DFT results

Calculations on SrAg2O2 [P-3m1, No. 164] with SevenNet-0 (machine-learned potential) yield a volume of 17 Å³/atom.
With DFT (r2SCAN), we obtain for AgSbSe3 [Cmcm, No. 63] a lattice constant a of 4.034 Å, a lattice constant b of 14.28 Å, a lattice constant c of 8.756 Å, a density of 6.145 g/cm³, a mean distance to the nearest neighbour of 2.577 Å and a mean distance from Se to its nearest neighbour of 2.483 Å.
Calculations on CuAl4GaO8 [R3m, No. 160] with DFT (LDA) yield a computed band gap of 0.4 eV.
Calculations on Sr2Zn2In2GaSn3 [C2, No. 5] with N12 yield a formation energy of -0.3 eV/atom.